Crystal & Symmetry & Case & Theory & Result \\
\hline
CsPd2Bi2 & C2/m & - & r²SCAN+rVV10 & first-neighbor distance r(Pd–Bi) 2.70 Å; first-neighbor distance r(Cs–Pd) 3.79 Å \\
monoclinic LaVO$_3$ & - & neutral O monovacancy, 4e (0.18, 0.22, 0.46), O-rich environment & r²SCAN+U & variation of the total magnetic moment 2 μB \\